Calculated properties

Formula & Space group & Method & Bulk modulus [GPa] \\
\hline
trigonal YLuO3 & P-3m1, No. 164 & SevenNet-0 (machine-learned potential) & 154 \\
monoclinic PbGeSi4N8 & Pm, No. 6 & PET-OMat-S (machine-learned potential) & 154 \\